Computed values

[HSE06 on r2SCAN geometries] amorphous InGaZnO4, Zn atom (bonded to 4 O; 2.62 Å from the defect) at interstitial H (charge -1; as a hydroxyl; nearest metals Ga at 2.4 Å, Zn at 2.6 Å, In at 2.8 Å, Ga at 3.1 Å and Zn at 3.3 Å) (remark: such values missed their lab check; a learned potential made the glass; metals trap two of the electrons, and in HSE06 such forms are almost never as stable as charge +1; includes a lasting rearrangement of the glass): nuclear quadrupole coupling constant C_Q of ⁶⁷Zn = 11.6 MHz
[ωB97M-V//r2SCAN+rVV10] methylated amorphous SiO2 (a model of SiOCH), with 2.8 Si-CH3 and 1.4 OH per nm², reaction AsH3 → AsH2* + H* (with the H going to the surface's O, opening one of the surface's Si-O bonds), 1.45 nm² cell (remark: not checked against measurements; one patch of a glass that a learned potential made; the slab may have a lower form): reaction energy from the separated reactants to the adsorbed products = 1.34 eV